Relaxed structures from a DFT study of these cases, among others:
- the reaction Fe(acac)2* + F* + Hacac(g) → Fe(acac)3* + HF(g) at a top Fe atom (originally bonded to 5 F) on FeF3(01-12) at its fivefold site
- the reaction Fe(acac)3* → Fe vacancy + Fe(acac)3(g) at a top Fe atom (originally bonded to 5 F) on FeF3(01-12) at its fivefold site
- the reaction Fe* + 3 F* → Fe vacancy + FeF3(g) at a top Fe atom (originally bonded to 5 F) on FeF3(01-12) at its fivefold site
- the reaction Fe* + 3 F* + 3 Hacac(g) → Fe vacancy + Fe(acac)3(g) + 3 HF(g) at a top Fe atom (originally bonded to 5 F) on FeF3(01-12) at its fivefold site
- the vacancy left by removing a top Fe atom (originally bonded to 5 F) and 3 F on FeF3(01-12) at its fivefold site
- the etch reaction FeF3(s) + 3 Hacac(g) → Fe(acac)3(g) + 3 HF(g) of bulk FeF3 (R-3c)
- the reaction Fe(acac)2* + F* + Sn(acac)2(g) → Fe(acac)3* + SnF(acac)(g) at a top Fe atom (originally bonded to 5 F) on FeF3(01-12) at its fivefold site
- the reaction Fe* + 3 F* + 3 Sn(acac)2(g) → Fe vacancy + Fe(acac)3(g) + 3 SnF(acac)(g) at a top Fe atom (originally bonded to 5 F) on FeF3(01-12) at its fivefold site

They can include metastable forms and reference structures, such as a clean host or a free molecule. Learned potentials proposed many of the starting structures, and made any amorphous part.

A slab (C15F87Fe30H21O6), relaxed in r2SCAN+rVV10 with the first 35 atoms held:
159
Lattice="11.2976 0 0 0.6226 11.7388 0 0 0 30" pbc="T T F"
F 10.87 0.518 6
F 6.476 2.865 6
F 2.081 5.213 6
F 8.985 7.561 6
F 4.59 9.909 6
F 7.945 0.934 7.412
F 1.896 1.211 7.366
F 3.55 3.282 7.412
F 8.799 3.559 7.366
F 10.453 5.63 7.413
F 4.404 5.906 7.366
F 6.058 7.978 7.412
F 11.307 8.254 7.366
F 1.664 10.325 7.412
F 6.913 10.602 7.366
Fe 0.173 0.32 7.643
Fe 7.076 2.668 7.643
Fe 2.681 5.016 7.643
Fe 9.584 7.363 7.643
Fe 5.19 9.711 7.643
Fe 3.586 1.542 8.136
Fe 10.489 3.89 8.136
Fe 6.094 6.238 8.136
Fe 1.7 8.586 8.136
Fe 8.603 10.933 8.136
F 5.468 1.692 8.249
F 1.074 4.04 8.248
F 7.977 6.388 8.249
F 3.582 8.736 8.249
F 10.486 11.083 8.249
F 10.709 2.02 8.266
F 6.314 4.368 8.265
F 1.92 6.716 8.266
F 8.823 9.063 8.266
F 4.428 11.411 8.266
F 0.683 0.204 9.646
F 7.671 2.514 9.592
F 3.232 4.887 9.646
F 10.172 7.24 9.601
F 5.846 9.52 9.557
F 9.963 4.336 9.846
F 1.178 9.035 9.838
F 3.072 1.937 9.855
F 5.621 6.678 9.869
F 8.091 11.302 9.885
F 2.714 7.196 11.016
F 0.183 2.491 11.053
F 5.329 2.683 11.06
F 7.117 4.835 11.092
F 0.939 5.086 11.113
F 7.823 7.446 11.069
F 9.573 9.547 11.143
F 3.493 9.786 11.128
F 4.573 0.054 11.174
F 9.671 0.357 11.212
Fe 5.369 9.905 11.284
Fe 7.219 2.935 11.357
Fe 9.713 7.63 11.372
Fe 0.279 0.603 11.472
Fe 2.824 5.311 11.469
Fe 3.747 1.759 11.679
Fe 10.671 4.122 11.678
Fe 1.865 8.804 11.657
Fe 6.3 6.466 11.751
Fe 8.737 11.155 11.796
F 2.139 0.779 11.976
F 7.255 1.112 12.006
F 9.033 3.142 11.985
F 2.918 3.438 12.026
F 4.69 5.494 11.987
F 9.777 5.81 12
F 11.535 7.836 11.988
F 0.989 10.474 11.972
F 5.409 8.18 12.073
F 7.056 10.212 12.095
F 6.734 3.339 13.232
F 9.2 8.127 13.218
F 11.13 1.093 13.29
F 2.439 5.812 13.289
F 2.585 8.642 13.348
F 4.416 1.5 13.429
F 11.285 3.975 13.426
F 6.973 6.36 13.491
F 9.061 11.058 13.654
F 4.021 4.103 14.502
F 1.906 10.975 14.463
F 2.144 1.842 14.594
F 10.874 6.271 14.721
F 11.554 8.863 14.742
F 9.021 4.023 14.826
F 4.779 6.615 14.773
Fe 9.957 7.902 14.885
Fe 7.355 3.151 14.962
Fe 0.503 0.844 15.122
Fe 3.889 2.353 15.112
Fe 3.108 5.723 15.16
Fe 2.227 9.241 15.21
F 4.101 9.776 15.162
Fe 10.924 4.407 15.338
F 8.184 1.517 15.418
F 6.449 8.591 15.426
F 5.773 2.216 15.533
F 1.536 4.612 15.535
Fe 6.568 6.688 15.509
F 2.198 7.346 15.535
F 8.526 6.87 15.592
F 6.97 11.108 15.613
F 10.814 11.614 15.582
F 11.024 2.515 15.659
F 6.637 4.705 15.667
Fe 8.873 11.305 15.673
F 9.216 9.385 15.794
Fe 5.5 9.908 16.533
O 1.346 0.605 16.825
F 3.54 2.728 16.812
F 1.781 9.589 16.912
F 10.538 4.833 17.041
O 3.626 5.689 16.98
O 4.562 11.519 17.155
F 6.448 6.657 17.294
O 4.365 8.474 17.359
O 8.972 11.286 17.585
H 11.501 10.821 17.824
C 1.473 1.115 17.983
H 0.378 2.926 18.098
C 3.057 5.894 18.106
O 6.684 9.815 18.055
C 3.876 0.507 18.202
H 5.985 0.814 18.218
H 10.68 1.502 18.211
H 1.232 4.863 18.161
H 2.641 3.832 18.404
C 3.747 8.298 18.447
C 9.488 10.438 18.404
C 0.336 1.923 18.527
C 2.666 1.011 18.705
C 2.207 4.797 18.656
C 10.94 10.569 18.721
C 3.155 7.08 18.828
C 5.151 0.85 18.916
C 7.395 9.174 18.887
C 8.761 9.439 19.046
H 2.839 10.123 18.952
H 11.339 9.648 19.143
H 6.114 7.501 19.194
H 5.081 1.834 19.377
C 3.579 9.45 19.389
H 4.512 10.003 19.479
H 11.072 11.373 19.451
H 2.718 1.554 19.64
H 0.381 2.011 19.612
H 5.35 0.114 19.701
H 2.054 4.901 19.729
H 2.644 7.087 19.781
C 6.749 8.162 19.781
H 9.302 8.823 19.751
H 7.493 7.575 20.314
H 3.241 9.131 20.373
H 6.127 8.686 20.513

A slab (C15F87Fe30H21O6), relaxed in r2SCAN+rVV10 with the first 35 atoms held:
159
Lattice="11.2976 0 0 0.6226 11.7388 0 0 0 30" pbc="T T F"
F 10.87 0.518 6
F 6.476 2.865 6
F 2.081 5.213 6
F 8.985 7.561 6
F 4.59 9.909 6
F 7.945 0.934 7.412
F 1.896 1.211 7.366
F 3.55 3.282 7.412
F 8.799 3.559 7.366
F 10.453 5.63 7.413
F 4.404 5.906 7.366
F 6.058 7.978 7.412
F 11.307 8.254 7.366
F 1.664 10.325 7.412
F 6.913 10.602 7.366
Fe 0.173 0.32 7.643
Fe 7.076 2.668 7.643
Fe 2.681 5.016 7.643
Fe 9.584 7.363 7.643
Fe 5.19 9.711 7.643
Fe 3.586 1.542 8.136
Fe 10.489 3.89 8.136
Fe 6.094 6.238 8.136
Fe 1.7 8.586 8.136
Fe 8.603 10.933 8.136
F 5.468 1.692 8.249
F 1.074 4.04 8.248
F 7.977 6.388 8.249
F 3.582 8.736 8.249
F 10.486 11.083 8.249
F 10.709 2.02 8.266
F 6.314 4.368 8.265
F 1.92 6.716 8.266
F 8.823 9.063 8.266
F 4.428 11.411 8.266
F 5.858 9.513 9.546
F 10.131 7.255 9.635
F 0.704 0.207 9.652
F 7.592 2.557 9.658
F 3.225 4.885 9.665
F 3.051 1.96 9.849
F 9.983 4.319 9.849
F 5.564 6.705 9.845
F 1.189 9.055 9.835
F 8.006 11.33 9.841
F 4.558 0.072 11.128
F 9.685 0.385 11.097
F 0.21 2.494 11.088
F 5.306 2.7 11.129
F 7.102 4.849 11.116
F 0.946 5.093 11.126
F 2.732 7.193 11.078
F 7.803 7.471 11.08
F 9.555 9.54 11.05
F 3.493 9.801 11.11
Fe 5.375 9.926 11.261
Fe 0.27 0.611 11.474
Fe 7.206 2.949 11.498
Fe 2.814 5.296 11.489
Fe 9.707 7.64 11.462
Fe 1.866 8.819 11.638
Fe 8.747 11.166 11.65
Fe 3.73 1.768 11.651
Fe 10.662 4.128 11.694
Fe 6.269 6.483 11.663
F 2.131 0.792 12.003
F 7.238 1.078 11.987
F 9.055 3.117 11.991
F 4.677 5.497 11.987
F 9.751 5.79 11.982
F 11.577 7.831 11.966
F 0.996 10.485 11.993
F 2.924 3.429 12.077
F 5.385 8.207 12.052
F 7.052 10.245 12.093
F 11.113 1.04 13.323
F 6.744 3.333 13.346
F 9.306 8.105 13.273
F 4.375 1.385 13.421
F 11.318 4.016 13.424
F 2.474 5.709 13.362
F 6.87 6.441 13.437
F 2.598 8.724 13.357
F 9.313 10.965 13.419
F 8.187 1.435 14.607
F 10.785 6.329 14.641
F 2.002 11.101 14.582
F 2.087 1.955 14.749
F 8.928 4.223 14.672
F 11.469 9.066 14.654
F 4.633 6.619 14.752
F 3.822 3.83 15.05
Fe 2.01 9.228 15.13
Fe 0.494 0.965 15.172
Fe 3.952 1.936 15.172
Fe 7.444 3.114 15.216
Fe 9.923 7.96 15.169
Fe 10.76 4.519 15.291
Fe 2.998 5.661 15.252
Fe 6.442 6.555 15.332
Fe 9.076 11.411 15.299
F 10.847 2.582 15.514
F 8.306 6.907 15.469
F 3.916 9.493 15.533
F 8.797 9.546 15.462
F 5.753 2.132 15.626
F 2.079 7.372 15.57
F 1.387 4.71 15.656
F 6.432 4.742 15.701
F 10.883 11.601 15.709
F 3.694 0.435 16.228
F 7.583 0.024 16.807
F 7.988 2.956 16.913
F 10.45 7.948 16.891
F 1.912 9.969 16.885
F 10.356 4.852 17.008
O 3.634 5.725 17.048
O 6.249 7.475 16.953
O 1.014 0.93 17.083
Fe 3.901 10.251 17.315
H 9.698 1.316 17.53
O 5.763 10.083 17.539
H 2.061 3.644 17.655
H 8.72 6.25 17.843
H 10.433 2.841 17.917
C 7.012 7.5 17.987
H 7.213 5.367 18.051
C 2.978 5.499 18.134
C 0.436 1.173 18.187
C 10.38 1.794 18.23
O 3.58 8.443 18.172
H 3.638 3.503 18.434
C 2.696 4.058 18.443
C 7.754 6.262 18.361
C 6.576 9.897 18.504
H 0.687 8.708 18.747
H 6.618 0.141 18.759
C 2.627 7.903 18.803
C 7.175 8.659 18.752
O 3.604 11.394 18.807
C 2.497 6.497 18.962
H 9.957 1.749 19.231
C 1.065 0.916 19.429
H 2.203 3.926 19.403
H 7.952 6.231 19.432
C 1.545 8.729 19.43
C 6.867 11.068 19.384
H 7.849 8.593 19.594
H 1.842 9.763 19.566
C 2.254 0.248 19.674
H 1.815 6.175 19.738
H 5.93 11.402 19.833
H 7.59 10.829 20.161
H 0.539 1.28 20.301
H 1.224 8.292 20.376
C 2.768 0.168 21.085
H 3.696 0.742 21.156
H 3.635 10.87 21.327
H 2.058 0.56 21.809

A slab (C15F87Fe30H21O6), relaxed in r2SCAN+rVV10 with the first 35 atoms held:
159
Lattice="11.2976 0 0 0.6226 11.7388 0 0 0 30" pbc="T T F"
F 10.87 0.518 6
F 6.476 2.865 6
F 2.081 5.213 6
F 8.985 7.561 6
F 4.59 9.909 6
F 7.945 0.934 7.412
F 1.896 1.211 7.366
F 3.55 3.282 7.412
F 8.799 3.559 7.366
F 10.453 5.63 7.413
F 4.404 5.906 7.366
F 6.058 7.978 7.412
F 11.307 8.254 7.366
F 1.664 10.325 7.412
F 6.913 10.602 7.366
Fe 0.173 0.32 7.643
Fe 7.076 2.668 7.643
Fe 2.681 5.016 7.643
Fe 9.584 7.363 7.643
Fe 5.19 9.711 7.643
Fe 3.586 1.542 8.136
Fe 10.489 3.89 8.136
Fe 6.094 6.238 8.136
Fe 1.7 8.586 8.136
Fe 8.603 10.933 8.136
F 5.468 1.692 8.249
F 1.074 4.04 8.248
F 7.977 6.388 8.249
F 3.582 8.736 8.249
F 10.486 11.083 8.249
F 10.709 2.02 8.266
F 6.314 4.368 8.265
F 1.92 6.716 8.266
F 8.823 9.063 8.266
F 4.428 11.411 8.266
F 0.706 0.206 9.648
F 7.667 2.513 9.588
F 10.114 7.261 9.649
F 5.852 9.533 9.562
F 3.213 4.891 9.659
F 9.954 4.321 9.843
F 5.578 6.72 9.848
F 1.181 9.053 9.832
F 8.017 11.349 9.845
F 3.119 1.891 9.883
F 7.098 4.852 11.025
F 9.691 0.388 11.116
F 0.171 2.491 11.08
F 5.317 2.683 11.057
F 0.922 5.097 11.131
F 2.729 7.187 11.056
F 7.806 7.472 11.134
F 9.563 9.551 11.076
F 3.504 9.784 11.104
F 4.574 0.055 11.277
Fe 7.196 2.951 11.344
Fe 5.38 9.914 11.291
Fe 0.294 0.605 11.472
Fe 2.802 5.298 11.493
Fe 9.715 7.648 11.483
Fe 1.871 8.812 11.632
Fe 10.646 4.13 11.677
Fe 6.268 6.473 11.675
Fe 8.747 11.178 11.654
Fe 3.759 1.775 11.767
F 2.138 0.798 12.024
F 7.257 1.125 11.988
F 8.994 3.159 11.995
F 2.895 3.44 12.032
F 4.678 5.487 11.97
F 9.74 5.79 11.997
F 11.583 7.818 11.965
F 1.001 10.478 11.981
F 5.405 8.191 12.089
F 7.085 10.224 12.084
F 6.63 3.44 13.197
F 11.143 1.018 13.318
F 9.349 8.121 13.305
F 2.599 8.675 13.336
F 11.266 3.964 13.418
F 2.474 5.703 13.363
F 4.418 1.604 13.51
F 6.86 6.299 13.453
F 9.26 11.019 13.45
F 2.056 11.023 14.549
F 8.293 1.52 14.65
F 2.161 1.952 14.744
F 8.909 4.113 14.742
F 10.751 6.252 14.676
F 11.522 9.022 14.725
F 4.676 6.55 14.831
Fe 7.329 3.117 14.867
F 3.951 3.929 14.947
Fe 0.613 0.919 15.132
Fe 9.971 7.939 15.201
Fe 2.102 9.166 15.151
Fe 10.807 4.435 15.294
Fe 3.012 5.597 15.276
Fe 9.164 11.428 15.331
Fe 6.473 6.481 15.378
F 8.301 6.949 15.441
F 4.035 9.304 15.411
Fe 3.959 2.007 15.471
F 10.898 2.508 15.53
F 2.063 7.301 15.518
F 8.892 9.582 15.55
F 5.933 2.116 15.619
F 1.394 4.617 15.638
F 10.97 11.568 15.674
F 6.633 4.637 15.829
F 3.893 0.119 15.853
F 7.808 0.217 16.865
F 10.433 7.829 16.928
F 2.158 9.906 16.893
O 1.168 0.815 16.986
F 10.271 4.699 17.001
O 6.301 7.265 17.043
O 3.437 5.808 17.14
Fe 4.214 10.282 17.091
F 3.73 2.447 17.198
O 6.115 10.005 17.258
H 9.934 1.05 17.727
H 8.587 5.862 17.812
H 10.569 2.676 17.918
C 7.124 7.378 18.03
C 0.733 1.139 18.135
H 2.351 3.712 18.07
H 0.918 4.756 18.143
O 3.993 8.583 18.127
C 2.755 5.804 18.223
C 10.636 1.654 18.302
C 6.852 9.841 18.275
C 1.927 4.596 18.539
H 7.06 5.31 18.511
C 7.782 6.128 18.507
O 4.028 11.535 18.529
C 7.391 8.594 18.64
H 6.122 0.188 18.734
C 3.192 8.18 19.022
C 2.699 6.87 19.128
C 7.16 11.017 19.154
C 1.56 1.095 19.267
H 8.241 11.122 19.255
C 2.858 0.593 19.351
H 10.347 1.653 19.351
H 8.22 6.255 19.495
H 8.074 8.579 19.478
H 2.065 9.895 19.546
H 1.843 4.458 19.617
H 2.071 6.688 19.989
C 2.715 9.173 20.046
H 4.523 1.606 20.15
H 1.178 1.587 20.151
H 6.75 10.835 20.151
H 3.566 9.723 20.449
C 3.702 0.991 20.527
H 2.163 8.698 20.854
H 4.143 0.112 20.999
H 3.141 1.565 21.261

A slab (C15F87Fe30H21O6), relaxed in r2SCAN+rVV10 with the first 35 atoms held:
159
Lattice="11.2976 0 0 0.6226 11.7388 0 0 0 30" pbc="T T F"
F 10.87 0.518 6
F 6.476 2.865 6
F 2.081 5.213 6
F 8.985 7.561 6
F 4.59 9.909 6
F 7.945 0.934 7.412
F 1.896 1.211 7.366
F 3.55 3.282 7.412
F 8.799 3.559 7.366
F 10.453 5.63 7.413
F 4.404 5.906 7.366
F 6.058 7.978 7.412
F 11.307 8.254 7.366
F 1.664 10.325 7.412
F 6.913 10.602 7.366
Fe 0.173 0.32 7.643
Fe 7.076 2.668 7.643
Fe 2.681 5.016 7.643
Fe 9.584 7.363 7.643
Fe 5.19 9.711 7.643
Fe 3.586 1.542 8.136
Fe 10.489 3.89 8.136
Fe 6.094 6.238 8.136
Fe 1.7 8.586 8.136
Fe 8.603 10.933 8.136
F 5.468 1.692 8.249
F 1.074 4.04 8.248
F 7.977 6.388 8.249
F 3.582 8.736 8.249
F 10.486 11.083 8.249
F 10.709 2.02 8.266
F 6.314 4.368 8.265
F 1.92 6.716 8.266
F 8.823 9.063 8.266
F 4.428 11.411 8.266
F 0.739 0.189 9.618
F 7.626 2.535 9.636
F 3.251 4.886 9.626
F 10.21 7.211 9.57
F 5.681 9.603 9.734
F 3.038 1.985 9.838
F 9.957 4.341 9.839
F 5.542 6.674 9.839
F 8.032 11.357 9.836
F 1.212 9.039 9.858
F 7.82 7.418 10.966
F 9.599 9.537 10.977
F 9.707 0.39 11.065
F 0.21 2.505 11.051
F 5.322 2.713 11.09
F 7.1 4.828 11.054
F 0.942 5.092 11.05
F 2.71 7.22 11.066
F 4.585 0.109 11.174
F 3.439 9.816 11.25
Fe 9.698 7.639 11.312
Fe 0.292 0.608 11.406
Fe 2.816 5.315 11.415
Fe 7.22 2.939 11.458
Fe 3.745 1.775 11.623
Fe 6.277 6.46 11.648
Fe 5.317 9.969 11.583
Fe 8.766 11.157 11.633
Fe 10.67 4.141 11.661
Fe 1.855 8.827 11.708
F 2.132 0.806 11.97
F 7.286 1.079 12.001
F 9.073 3.14 11.98
F 2.919 3.464 12.044
F 4.654 5.495 11.99
F 9.784 5.831 11.975
F 11.508 7.867 11.985
F 0.972 10.506 12.016
F 5.41 8.123 12.073
F 7.163 10.185 12.061
F 9.083 8.149 13.125
F 2.313 5.86 13.234
F 11.148 1.086 13.258
F 6.782 3.366 13.29
F 4.389 1.506 13.396
F 11.322 4.063 13.405
F 6.975 6.33 13.384
F 9.422 10.927 13.389
F 2.503 8.709 13.485
F 4.899 10.323 13.65
F 2.093 1.993 14.535
F 11.394 8.977 14.545
F 8.25 1.553 14.616
F 3.876 4.174 14.639
F 4.584 6.725 14.618
F 8.998 4.285 14.677
F 10.783 6.41 14.693
F 2.091 11.065 14.698
Fe 9.789 8 14.814
F 6.461 8.611 14.811
F 7.067 11.252 14.853
Fe 0.49 0.967 15.045
Fe 3.88 2.373 14.998
Fe 2.926 5.854 15.035
Fe 7.459 3.244 15.157
Fe 6.454 6.728 15.248
Fe 8.958 11.486 15.195
Fe 10.815 4.532 15.284
Fe 1.897 9.249 15.28
F 5.695 2.352 15.491
F 1.462 4.685 15.546
F 6.466 4.855 15.522
Fe 5.583 10.157 15.462
F 10.89 11.683 15.532
F 10.929 2.604 15.563
F 8.394 7 15.606
F 1.903 7.347 15.605
F 9.136 9.555 15.661
O 4.118 0.212 16.198
O 3.83 9.167 16.215
O 1.347 1.02 16.85
F 7.86 2.981 16.898
O 3.573 5.739 16.89
F 1.143 9.659 16.874
O 8.017 0.058 17.014
F 10.455 4.964 16.983
F 6.05 7.007 16.981
C 4.279 1.059 17.119
C 3.377 2.192 17.193
O 6.523 9.858 17.218
C 1.96 2.014 17.32
C 3.597 8.983 17.508
H 6.098 1.826 17.813
H 3.771 3.036 17.751
H 2.968 10.998 17.792
H 11.449 2.978 17.937
H 1.584 4.027 17.945
C 3.755 6.406 17.932
H 11.193 11.261 18.011
H 5.913 0.103 18.102
C 5.384 1.043 18.104
C 1.217 3.019 18.138
C 9.091 11.204 18.053
C 3.512 7.788 18.19
C 7.207 9.541 18.241
C 3.478 10.219 18.35
H 9.813 1.047 18.476
H 4.48 10.564 18.621
C 10.385 11.704 18.604
C 8.413 10.151 18.653
H 5.166 5.088 18.765
H 7.217 7.529 18.904
H 5.653 8.299 19.041
H 5.001 1.291 19.096
C 4.26 5.597 19.099
H 1.394 2.787 19.195
C 6.716 8.464 19.166
H 3.399 7.955 19.255
H 2.927 10.011 19.264
H 3.519 4.839 19.364
H 8.855 9.744 19.552
H 10.52 11.425 19.648
H 4.486 6.2 19.975
H 6.96 8.714 20.198
